Computed values

crystal, system, method, remark, ¹²⁵Te principal hyperfine coupling of smallest magnitude [MHz], second-largest-magnitude principal hyperfine constant of ¹²⁵Te [MHz], ¹²⁵Te A_zz (principal hyperfine value of largest magnitude) [MHz]
c-silicon, "Te–vacancy pair, charge 0, spin 1, about C3v symmetry, nucleus: Te with 3 Si at 2.60 Å, part of the defect, 3.53 Å from the atom with the most spin", hybrid DFT (HSE06), the ground state is unsure; the isotropic part lacks core polarization; in a test radical the isotropic part was over 25% off the all-electron value, 104, 118, 118